* EtCOOH adsorbed on amorphous Si3N4 with 4.3 NH2 and 4.3 NH per nm², coverage 0.86 per nm², intact: r2SCAN+rVV10 (remark: one small patch, and a learned potential made the glass; the surface is metastable, as it has a lower form) slab deformation energy 0.17 eV, E_def(adsorbate) 0.38 eV, interaction energy of the deformed adsorbate and surface -1.61 eV, non-local van der Waals contribution to the adsorption energy -0.35 eV
* Si, defect pair of a substitutional bismuth dopant and a substitutional sulfur dopant (BiSi–SSi), charge +1, atom: Bi with 3 Si at 2.63 Å and 1 S at 3.16 Å, part of the defect: PBEsol ΔSCF on r2SCAN geometries (remark: such values missed their lab check, which had only other elements; one k-point can split like atoms by about 0.3 eV; the frozen core may make Bi's shifts too large) Bi 4f core-level binding energy shift relative to substitutional Bi on the Si site in charge state +1 -0.67 eV
* amorphous In-Ga-Zn oxide (In:Ga:Zn = 1:2:1), O atom (bonded to 1 In and 2 Ga; 2.60 Å from the defect) at an O vacancy holding one H (charge -1; as H on metal; the missing O was bonded to 1 In and 2 Ga; nearest metals In at 1.6 Å, Ga at 1.7 Å, Ga at 2.0 Å, Zn at 3.4 Å and In at 3.8 Å): HSE06 on r2SCAN geometries (remark: such values missed their lab check; a learned potential made the glass; metals trap two of the electrons, and in HSE06 such forms are almost never as stable as charge +1) oxygen-17 quadrupolar coupling C_Q 4.75 MHz
* an O vacancy holding one H in amorphous Ga-Zn oxide (Ga:Zn = 1:5), charge +1, with H bonded to Zn at 1.78 Å, Zn at 1.83 Å, Zn at 1.93 Å, and 2.91 Å from the nearest O: r2SCAN (remark: a learned potential made the glass; this method's wavenumbers just missed their lab check) harmonic ν_max of H 1110 cm⁻¹, q_Bader(H) -0.46 e
* sp²-bonded a-BN, one Ne atom: transition-state theory on PBE0-D3(BJ) on r2SCAN+rVV10 geometries (remark: not checked against measurements; the glass is a bond-switching model; uncertain by an order of magnitude or more; a real film may be far more permeable) log₁₀[P/(mol m⁻¹ s⁻¹ Pa⁻¹)] for the dilute gas at 25 °C, 5-cell median -43.5, log₁₀[P/(mol m⁻¹ s⁻¹ Pa⁻¹)] for the dilute gas at 200 °C, 5-cell median -32.6, log₁₀[P/(mol m⁻¹ s⁻¹ Pa⁻¹)] for the dilute gas at 400 °C, 5-cell median -27.0
* SiH4(ads) → SiH3(ads) + H(ads) on CoSi(100) with mixed Co/Si termination: RPBE//rev-vdW-DF2 (remark: not checked against measurements) energy change of the surface reaction, each species adsorbed on its own -0.25 eV
* low-density amorphous InGaZnO4 (5.53 g/cm³), O atom (neighbours Ga at 1.82 Å (which has 4 O), Ga at 1.89 Å (5 O), Zn at 2.01 Å (5 O)), defect-free, melt-quenched sample 6: r2SCAN (remark: not checked against measurements; a learned potential made the glass) O 1s binding energy shift without final-state effects, relative to the O average in the defect-free film -0.36 eV
* gas-phase ion-pair formation e⁻ + 4-MeC6H4NH2 → C7H8N⁺ (SMILES Cc1ccc([NH])cc1) + H⁻ + e⁻, parent molecule: 4-methylaniline: ωB97M-V//ωB97X-D3(BJ) (remark: not checked against measurements) 0 K thermochemical limit for the reaction 10.62 eV
* reaction AlH2(Cp)* → AlH(Cp)* + H* on Al/Ni-terminated NiAl(110): rev-vdW-DF2 (remark: this method puts whole depositions too far uphill) energy change of the surface reaction, each species adsorbed on its own -0.13 eV
* W bicrystal (bcc) with C interstitial at its asymmetric Σ27 (1 -4 1)/(-11 -4 5) boundary, 35.4°, MLFF-screened site, rank 3 out of 77 counting from the most stable, areal solute concentration 0.78 atoms/nm²: r2SCAN (remark: the solute changed the boundary's structure) min. C-W interatomic distance, d_min 2.08 angstrom, Q_Bader of solute C -1.55 e, Voronoi volume of the C solute 11.8 Å^3
* adsorbate-free Rh(111), surface Rh atom (bonded to 9 Rh, and to Cl of the adsorbate; level with the adsorbate-free surface's top heavy atom; one of 6 alike) beside the adsorbed product of the step MoO2Cl* → MoO2* + Cl* (earlier: MoO2Cl2 dissociates at its bond to Cl), surface coverage 1.01 nm⁻²: PBEsol ΔSCF on r2SCAN+rVV10 geometries (remark: its lab check passed, but had no case like this; the product may have lower forms) Rh 3d5/2 core-electron binding energy (CEBE) from E_F on a scale anchored to one measured line 306.91 eV, binding energy offset of the rhodium 3d5/2 photoemission peak from the substrate's own peak -0.31 eV
* dissociative electron attachment to gas-phase MoF2Cl yielding Cl⁻ and MoF2: B2GP-PLYP-D3(BJ)//ωB97X-D3(BJ) (remark: not checked against measurements) 0 K thermochemical limit for the reaction 0.65 eV